First-principles data

amorphous In-Zn-O (In:Zn = 1:2)
functional: G0W0@r²SCAN
remark: a learned potential made the glass; larger cells give narrower gaps; not converged in some cells
calculated gap with band-tail states included: 2.34 eV